Computed values

## monoclinic Al5P4As [Cm]
MACE-MPA-0 (machine-learned potential) results
bulk modulus B: 95 GPa

## monoclinic W2S5O [C2/m]
GGA-PBEsol results
bulk modulus B: 30 GPa

## trigonal MnFe4Co [P3m1]
GGA-PBEsol results
bulk modulus B: 317 GPa

## orthorhombic Mo2WPt6Cu2Ni [Amm2]
MACE-MPA-0 (machine-learned potential) results
bulk modulus B: 217 GPa

## monoclinic Ga4TeSeS2 [Pm]
PET-OMat-S+D3(BJ) (machine-learned potential) results
bulk modulus B: 30 GPa

## trigonal SiBiTe3 [P-31m]
r2SCAN+D3(BJ) results
bulk modulus B: 23 GPa

## orthorhombic W2Au10ZnPd3 [Amm2]
MACE-MPA-0 (machine-learned potential) results
bulk modulus B: 142 GPa

## monoclinic ScAlTaNbO8 [Cm]
SevenNet-l3i5+D3(BJ) (machine-learned potential) results
bulk modulus B: 170 GPa